DFT results

We ran r2SCAN+rVV10 on SrS2 (001) covered by AlSb (100) and found that its work of separation is 2.01 J/m², its shortest distance across is 2.19 Å and its interface dipole is -0.778 eV.

When MgH2 (100) covered by RuB2 (001) is calculated with r2SCAN+rVV10 (remark: this method failed a lab check: work of separation), the work of separation is 2.44 J/m².

When tetragonal BaTiO3 (110) covered by Li2CN2 (101) is calculated with r2SCAN+rVV10, the work of separation is 0.693 J/m², the shortest distance across is 1.81 Å and the interface dipole is -0.973 eV.

When monoclinic BiVO4 (010) covered by K2S3 (010) is calculated with r2SCAN+rVV10, the work of separation is 0.654 J/m², the shortest distance across is 2.63 Å and the interface dipole is -0.986 eV.

We ran r2SCAN+rVV10 on Pm-3m CsPbBr3(100) on Fm-3m PbS(100) and found that its work of separation is 0.500 J/m², its shortest distance across is 2.92 Å and its interface dipole is 0.527 eV.

We ran r2SCAN+rVV10 on Nb5Se4 (100) covered by Pt (110) and found that its work of separation is 2.65 J/m², its shortest distance across is 2.40 Å and its contact potential is 1.36 eV.

When Ru (0001) covered by monoclinic MoO2 (10-1), coincidence cell 2 is calculated with r2SCAN+rVV10, the work of separation is 2.53 J/m², the shortest distance across is 1.99 Å and the contact potential is 1.10 eV.

We ran r2SCAN+rVV10 on BeO (10-10) covered by VS4 (11-1) and found that its work of separation is 0.338 J/m², its shortest distance across is 2.54 Å and its interface dipole is -0.328 eV.